Simulation summary

[r2SCAN+rVV10] tetragonal (P42/nmc) HfO2 with Gd on 6.25% of the cation sites and compensating vacancies on 1.56% of the O sites, clamped to the polar phase's (001) plane at +1% biaxial strain, in its own lowest orientation, one quasi-random Hf30Gd2O63 cell (remark: the tetragonal cell is distorted, and is tetragonal only on average): average dynamical charge of Gd, Born (transverse) = 3.96 e, average dynamical charge of Hf, Born (transverse) = 5.05 e, average dynamical charge of O, Born (transverse) = -2.53 e
[r2SCAN+rVV10] tetragonal (P42/nmc) Hf0.5Zr0.5O2 with Gd on 6.25% of the cation sites and compensating vacancies on 1.56% of the O sites, clamped to the polar phase's (001) plane at +2% biaxial strain, in its own lowest orientation, one quasi-random Hf15Zr15Gd2O63 cell (remark: the tetragonal cell is distorted, and is tetragonal only on average): average dynamical charge of Gd, Born (transverse) = 3.94 e, average dynamical charge of Hf, Born (transverse) = 5.08 e, average dynamical charge of Zr, Born (transverse) = 5.16 e, average dynamical charge of O, Born (transverse) = -2.56 e
[r2SCAN+rVV10] tetragonal (P42/nmc) ZrO2 with Gd on 6.25% of the cation sites and compensating vacancies on 1.56% of the O sites, clamped to the polar phase's (001) plane at -3% biaxial strain, in its own lowest orientation, one quasi-random Zr30Gd2O63 cell: average dynamical charge of Gd, Born (transverse) = 4.06 e, average dynamical charge of Zr, Born (transverse) = 5.44 e, average dynamical charge of O, Born (transverse) = -2.72 e
[r2SCAN+rVV10] HfO2 in the monoclinic P21/c phase, Gd substituting on 3.12% of cation sites and F on 1.56% of anion sites, stress-free, one quasi-random Hf31GdO63F cell: average dynamical charge of Gd, Born (transverse) = 3.97 e, average dynamical charge of Hf, Born (transverse) = 5.13 e, average dynamical charge of O, Born (transverse) = -2.56 e, average dynamical charge of F, Born (transverse) = -1.53 e